Calculated properties

With PBE0-D3(BJ)/SMD//B3LYP-D4, we obtain for the cleavage of the Ge–O bond by H3PO4 in water for the Ge(OH)3-OGe(OH)3 cluster model of GeO2 (extra explicit waters: 2, etchant: 1 M, mechanism: associative) (remark: this method missed its lab check) a Gibbs energy of the product complex relative to the separated reactants (25 °C) of 1.5 kJ/mol.
Calculations on the aqueous cleavage of the Si-Sb bond of SiH2(OH)-SbH2 (a cluster model of antimony-doped silicon) by water (helped by NH3) (extra explicit waters: 3, etchant: 1 M, mechanism: associative) with ωB97M-V/SMD//B3LYP-D4 (remark: this method missed its lab check) yield a Gibbs energy of the product complex relative to the separated reactants (25 °C) of -46.0 kJ/mol.
With LC-ωPBE-D3(BJ)/SMD//B3LYP-D4, we obtain for the cleavage of the Si–O bond by H3PO4 in water for the Si(OH)2F-OSiH3 cluster model of SiO2 (1 M etchant, no further explicit water, associative path) (remark: this method missed its lab check) a Gibbs energy of the product complex relative to the separated reactants (25 °C) of 31.7 kJ/mol.
With LC-ωPBE-D3(BJ)/SMD//B3LYP-D4, we obtain for the HF-facilitated reaction of water with SiH3-F that breaks the Si–F bond in aqueous solution (extra explicit waters: 3, etchant: 1 M, mechanism: associative) (remark: this method missed its lab check) a Gibbs energy of the product complex relative to the separated reactants (25 °C) of 41.1 kJ/mol.
With PBE0-D3(BJ)/SMD//B3LYP-D4, we obtain for Si–Ge bond cleavage in SiH2(GeH3)-GeH3 (a cluster model of SiGe) by F⁻ in aqueous solution (extra explicit waters: 6, etchant: 1 M, mechanism: associative) (remark: this method missed its lab check) a Gibbs energy of the product complex relative to the separated reactants (25 °C) of -0.2 kJ/mol.
Calculations on the aqueous cleavage of the Si-O bond of Si(OH)3-OSO2OH (a cluster model of SiO2 in sulfuric acid) by HO2⁻ (keeping its O-O bond) (extra explicit waters: 3, etchant: 1 M, mechanism: associative) with ωB97M-V/C-PCM//B3LYP-D4 (remark: this method missed its lab check) yield a Gibbs energy of the product complex relative to the separated reactants (25 °C) of -127.1 kJ/mol.
With ωB97M-V/C-PCM//B3LYP-D4, we obtain for Si–N bond cleavage by aqueous NH2O⁻ in the silicon nitride cluster model Si(NH2)3-N(SiH3)2 (extra explicit waters: 3, etchant: 1 M, mechanism: associative) (remark: this method missed its lab check) a Gibbs energy of the product complex relative to the separated reactants (25 °C) of -13.6 kJ/mol.
Calculations on the aqueous cleavage of the Si-C bond of SiF3-C2H5 (a cluster model of a low-k film, as made or after a plasma) by HF2⁻ (3 further explicit waters, etchant at 1 mol/L, associative path) with ωB97M-V/SMD//B3LYP-D4 (remark: this method missed its lab check) yield a Gibbs energy of the product complex relative to the separated reactants (25 °C) of -99.1 kJ/mol.
Calculations on Si–O bond cleavage in the silicon oxynitride cluster model Si(NH2)(OH)2-OSiH3 by HF together with H3O⁺ in aqueous solution (associative mechanism, 3 additional explicit waters, preformed etchant complex at 1 mol/L) with ωB97M-V/SMD//B3LYP-D4 (remark: this method missed its lab check) yield a Gibbs energy of the product complex relative to the separated reactants (25 °C) of -37.4 kJ/mol.
With LC-ωPBE-D3(BJ)/SMD//B3LYP-D4, we obtain for aqueous-phase silicon–nitrogen bond hydrolysis assisted by NH3 in silicon nitride modeled as the Si(OH)2F-NHSiH3 cluster (extra explicit waters: 3, etchant: 1 M, mechanism: associative) (remark: this method missed its lab check) a Gibbs energy of the product complex relative to the separated reactants (25 °C) of -23.6 kJ/mol.
With ωB97M-V/C-PCM//B3LYP-D4, we obtain for the aqueous oxidation of the In-N bond of InCl2(H2O)-NH2 (a cluster model of InN) by Br2 (3 further explicit waters, etchant at 1 mol/L, multistep oxidation) (remark: this method missed its lab check; includes the metal's uptake of water; the metal may hold too few waters) a Gibbs energy of the product complex relative to the separated reactants (25 °C) of -36.4 kJ/mol.
Calculations on the aqueous cleavage of the In-O bond of In(OH)2(H2O)-OSi(OH)3 (a cluster model of a silicate of In) by acid hydrolysis with H3O⁺ (3 more waters included explicitly, 1 mol dm⁻³ etchant, proceeds by hydrolysis) with PBE0-D3(BJ)/SMD//B3LYP-D4 (remark: this method missed its lab check; includes the metal's uptake of water; the metal may hold too few waters; forms with a further bridge, which can be much lower, were left out) yield a Gibbs energy of the product complex relative to the separated reactants (25 °C) of -37.7 kJ/mol.
With ωB97M-V/SMD//B3LYP-D4, we obtain for the aqueous cleavage of the Ge-Ge bond of Ge(GeH3)(OH)2-GeH3 (a cluster model of germanium) by OH⁻ (no further explicit waters, etchant at 1 mol/L, associative path) (remark: this method missed its lab check; with so few waters the separated reactants lie too high, so the etchant seems too reactive) a Gibbs energy of the product complex relative to the separated reactants (25 °C) of -30.3 kJ/mol.
With PBE0-D3(BJ)/SMD//B3LYP-D4, we obtain for the aqueous cleavage of the Ge-Ge bond of Ge(OH)3-GeH3 (a cluster model of germanium) by OH⁻ with N(CH3)4⁺ (3 further explicit waters, etchant at 1 mol/L, its parts already together, associative path) (remark: this method missed its lab check) a Gibbs energy of the product complex relative to the separated reactants (25 °C) of 2.5 kJ/mol.
Calculations on Si–Si bond scission by OH⁻ in water for the silicon model cluster SiH(SiH3)2–SiH3 (extra explicit waters: 4, etchant: 1 M, mechanism: associative) with DLPNO-CCSD(T)/CBS//B3LYP-D4 plus ωB97M-V/SMD solvation (remark: this method missed its lab check) yield a Gibbs energy of the product complex relative to the separated reactants (25 °C) of -57.4 kJ/mol.
Calculations on the breaking of the silicon-silicon bond in Si(OH)3-SiH2SiH3 (a molecular model of silicon) by the F⁻ ion in water (extra explicit waters: 3, etchant: 1 M, mechanism: associative) with PBE0-D3(BJ)/SMD//B3LYP-D4 (remark: this method missed its lab check) yield a Gibbs energy of the product complex relative to the separated reactants (25 °C) of -65.7 kJ/mol.